harmonic transition-state theory on optB88-vdW//rev-vdW-DF2 predicts that the reaction Rh(C2H4)2(acac)* → Rh(C2H4)(acac)* + C2H4* on Rh(211) precovered with 7.3 CO per nm² (1.78 nm² cell, acac: acetylacetonate) (remark: the same calculation in rev-vdW-DF2 missed its lab check on clean surfaces' barriers; the barrier may be far too high, as the path may not begin at the reactant's lowest pose; a lower path may have been missed; DFT didn't follow the whole path; may be too fast, as any rise to the separated fragments isn't counted) has a log10 of the rate constant of the forward reaction in s⁻¹ at 200 °C of -3.4, a log10 of the rate constant of the forward reaction in s⁻¹ at 300 °C of -0.7, a log10 of the rate constant of the forward reaction in s⁻¹ at 400 °C of 1.2 and a log10(sr) at 300 °C, with sr the reactive sticking coefficient without blocking by the layer of -4.2.
harmonic transition-state theory on optB88-vdW//rev-vdW-DF2 gives the elementary step *SiBrI3 → *SiBrI2 + *I on tetragonal-phase MoSi2(110) with mixed Mo/Si termination (remark: the same calculation in rev-vdW-DF2 missed its lab check on barriers; the barrier may be too low, as DFT didn't follow the whole path) a log10 of the rate constant of the forward reaction in s⁻¹ at 200 °C of 9.3, a log10 of the rate constant of the forward reaction in s⁻¹ at 300 °C of 9.8, a log10 of the rate constant of the forward reaction in s⁻¹ at 400 °C of 10.2, a log₁₀(k_−1/s⁻¹), reverse step, per site with θ = 1 for each reacting adsorbate, T = 300 °C of 2.7 and a common logarithm of the reaction probability per molecule striking the surface from the gas at 300 °C of 0.0.
harmonic transition-state theory on rev-vdW-DF2 gives the reaction cyclo[CCHCHCHCHCH]* → cyclo[CCCHCHCHCH]* + H* on Ru/Si-terminated CsCl-type RuSi(110) precovered with 12.3 Si per nm² (supercell area of 0.97 nm²) (remark: this method missed its lab check on clean surfaces' barriers; the surface itself rearranges; the barrier may be too high, as the path starts above the reactants' lowest state) a log10 of the rate constant of the forward reaction in s⁻¹ at 200 °C of 3.9, a log10 of the rate constant of the forward reaction in s⁻¹ at 300 °C of 5.4 and a log10 of the rate constant of the forward reaction in s⁻¹ at 400 °C of 6.5.
harmonic transition-state theory on r2SCAN+rVV10//rev-vdW-DF2 gives the reaction Al(CH3CH(CH2)CH3)(acac)* → Al(acac)* + CH3CH(CH2)CH3* on Al/Cu-terminated θ-CuAl2(101) (acac: acetylacetonate) (remark: the same calculation in rev-vdW-DF2 missed its lab check on barriers) a log10 of the rate constant of the forward reaction in s⁻¹ at 200 °C of 3.2, a log10 of the rate constant of the forward reaction in s⁻¹ at 300 °C of 4.9, a log10 of the rate constant of the forward reaction in s⁻¹ at 400 °C of 6.1 and a log₁₀(k_−1/s⁻¹), reverse step, per site with θ = 1 for each reacting adsorbate, T = 300 °C of 8.6.
harmonic transition-state theory on r2SCAN+rVV10//rev-vdW-DF2 predicts that the reaction Ir(cod)(Cp)* → Ir(Cp)* + cod* on Ir(211) precovered with 5.5 H per nm² (1.82 nm² cell, cod: 1,5-cyclooctadiene) (remark: the same calculation in rev-vdW-DF2 missed its lab check on clean surfaces' barriers; an adsorbate's ring lies on the surface, and has nearly left its metal; the barrier may be far too high, as the path may not begin at the reactant's lowest pose; DFT didn't follow the whole path; may be too fast, as any rise to the separated fragments isn't counted) has a log10 of the rate constant of the forward reaction in s⁻¹ at 200 °C of -6.6, a log10 of the rate constant of the forward reaction in s⁻¹ at 300 °C of -2.6 and a log10 of the rate constant of the forward reaction in s⁻¹ at 400 °C of 0.2.
harmonic transition-state theory on RPBE//rev-vdW-DF2 gives (CH3)2NNH2* dissociation into N(CH3)2* and NH2* on F-precovered Mo(110) (10.7 F/nm²) (supercell area of 1.12 nm²) (remark: the layer rearranges into a higher form than its reference, and a lower one may exist; the layer has a lower arrangement that the search missed; may be too fast, as any rise to the separated fragments isn't counted) a log10 of the rate constant of the forward reaction in s⁻¹ at 200 °C of 7.4, a log10 of the rate constant of the forward reaction in s⁻¹ at 300 °C of 8.5 and a log10 of the rate constant of the forward reaction in s⁻¹ at 400 °C of 9.3.
harmonic transition-state theory on rev-vdW-DF2 predicts that the reaction Al(Me-amd)Cl2* → Al(Me-amd)Cl* + Cl* on Al-terminated NiAl(100) (Me-amd: N,N'-dimethylacetamidinate) (remark: this method missed its lab check on barriers) has a log10 of the rate constant of the forward reaction in s⁻¹ at 200 °C of 8.3, a log10 of the rate constant of the forward reaction in s⁻¹ at 300 °C of 9.2, a log10 of the rate constant of the forward reaction in s⁻¹ at 400 °C of 9.8, a log₁₀(k_−1/s⁻¹), reverse step, per site with θ = 1 for each reacting adsorbate, T = 300 °C of 8.0 and a common logarithm of the reaction probability per molecule striking the surface from the gas at 300 °C of 0.0.
harmonic transition-state theory on optB88-vdW//rev-vdW-DF2 predicts that the reaction Hf(HF)(NH)F3* → Hf(NH)F3* + HF* on Hf/N-terminated HfN(100) (remark: the same calculation in rev-vdW-DF2 missed its lab check on barriers; freeing the products takes more than this barrier; a reactant or product has no intact minimum) has a log10 of the rate constant of the forward reaction in s⁻¹ at 200 °C of 8.8, a log10 of the rate constant of the forward reaction in s⁻¹ at 300 °C of 9.5 and a log10 of the rate constant of the forward reaction in s⁻¹ at 400 °C of 10.1.
harmonic transition-state theory on RPBE//rev-vdW-DF2 gives CH3C(CH)O* → CH2C(CH)O* + H* on Al/Ru-terminated RuAl(110) a log10 of the rate constant of the forward reaction in s⁻¹ at 200 °C of 5.8, a log10 of the rate constant of the forward reaction in s⁻¹ at 300 °C of 7.0, a log10 of the rate constant of the forward reaction in s⁻¹ at 400 °C of 7.9 and a log₁₀(k_−1/s⁻¹), reverse step, per site with θ = 1 for each reacting adsorbate, T = 300 °C of 7.0.
harmonic transition-state theory on r2SCAN+rVV10//rev-vdW-DF2 gives the reaction AlBr2I* → AlBrI* + Br* on Al-terminated D023-ZrAl3(110) (remark: the same calculation in rev-vdW-DF2 missed its lab check on barriers) a log10 of the rate constant of the forward reaction in s⁻¹ at 200 °C of 12.1, a log10 of the rate constant of the forward reaction in s⁻¹ at 300 °C of 12.1, a log10 of the rate constant of the forward reaction in s⁻¹ at 400 °C of 12.2, a log₁₀(k_−1/s⁻¹), reverse step, per site with θ = 1 for each reacting adsorbate, T = 300 °C of 10.9 and a common logarithm of the reaction probability per molecule striking the surface from the gas at 300 °C of 0.0.
harmonic transition-state theory on optB88-vdW//rev-vdW-DF2 predicts that the dissociation of Ru(acac)3* into Ru(acac)2* and acac* on Ru(10-15) with 5.9 preadsorbed Al atoms per nm² (1.69 nm² cell, acac: acetylacetonate) (remark: the same calculation in rev-vdW-DF2 missed its lab check on clean surfaces' barriers; a lower path, on which other bonds change too, may exist; may be too fast, as any rise to the separated fragments isn't counted) has a log10 of the rate constant of the forward reaction in s⁻¹ at 200 °C of -0.8, a log10 of the rate constant of the forward reaction in s⁻¹ at 300 °C of 1.8, a log10 of the rate constant of the forward reaction in s⁻¹ at 400 °C of 3.6 and a common logarithm of the reaction probability per molecule striking the surface from the gas at 300 °C of 0.0.
harmonic transition-state theory on RPBE//rev-vdW-DF2 gives the reaction SiH2I2* → SiHI2* + H* on Ni/Si-terminated NiSi(111) precovered with 1.9 dmap per nm² (1.54 nm² cell, dmap: 1-dimethylamino-2-propoxide) (remark: the layer has a lower arrangement that the search missed; the reactant is unbound in this method, so this means little) a log10 of the rate constant of the forward reaction in s⁻¹ at 200 °C of 11.7, a log10 of the rate constant of the forward reaction in s⁻¹ at 300 °C of 12.0 and a log10 of the rate constant of the forward reaction in s⁻¹ at 400 °C of 12.1.
harmonic transition-state theory on RPBE//rev-vdW-DF2 predicts that CH3CHCH3* → CH3CHCH2* + H* on Si/Ti-terminated Ti5Si3(0001) (remark: the program warned about an electronic state; the barrier may be too low, as DFT didn't follow the whole path) has a log10 of the rate constant of the forward reaction in s⁻¹ at 200 °C of 4.7, a log10 of the rate constant of the forward reaction in s⁻¹ at 300 °C of 6.1, a log10 of the rate constant of the forward reaction in s⁻¹ at 400 °C of 7.1 and a log₁₀(k_−1/s⁻¹), reverse step, per site with θ = 1 for each reacting adsorbate, T = 300 °C of -2.4.
harmonic transition-state theory on rev-vdW-DF2 predicts that CoH(PF3)4* → CoH(PF3)3* + PF3* on I-precovered, Si-terminated CoSi2(111) (4.7 I/nm²) (supercell area of 1.49 nm²) (remark: this method missed its lab check on clean surfaces' barriers; only an estimate, as no saddle converged; may be too fast, as any rise to the separated fragments isn't counted) has a log10 of the rate constant of the forward reaction in s⁻¹ at 200 °C of -6.0, a log10 of the rate constant of the forward reaction in s⁻¹ at 300 °C of -2.5, a log10 of the rate constant of the forward reaction in s⁻¹ at 400 °C of 0.0 and a log10(sr) at 300 °C, with sr the reactive sticking coefficient without blocking by the layer of -16.4.
harmonic transition-state theory on rev-vdW-DF2 gives the reaction AlH2(acac)* → AlH(acac)* + H* on Al/Cu-terminated η2-CuAl(001) (axes b < c < a) (acac: acetylacetonate) (remark: this method missed its lab check on barriers) a log10 of the rate constant of the forward reaction in s⁻¹ at 200 °C of 7.5, a log10 of the rate constant of the forward reaction in s⁻¹ at 300 °C of 8.5, a log10 of the rate constant of the forward reaction in s⁻¹ at 400 °C of 9.2, a log₁₀(k_−1/s⁻¹), reverse step, per site with θ = 1 for each reacting adsorbate, T = 300 °C of 8.7 and a common logarithm of the reaction probability per molecule striking the surface from the gas at 300 °C of 0.0.
harmonic transition-state theory on optB88-vdW//rev-vdW-DF2 predicts that the reaction H2* → 2 H* on Co/Si-terminated CoSi(100) precovered with 17.9 H per nm² (1.17 nm² cell) (remark: the same calculation in rev-vdW-DF2 missed its lab check on clean surfaces' barriers; getting through the layer probably has a higher barrier) has a log10 of the rate constant of the forward reaction in s⁻¹ at 200 °C of 8.1, a log10 of the rate constant of the forward reaction in s⁻¹ at 300 °C of 8.4, a log10 of the rate constant of the forward reaction in s⁻¹ at 400 °C of 8.7, a log₁₀(k_−1/s⁻¹), reverse step, per site with θ = 1 for each reacting adsorbate, T = 300 °C of 13.0 and a log10(sr) at 300 °C, with sr the reactive sticking coefficient without blocking by the layer of -3.2.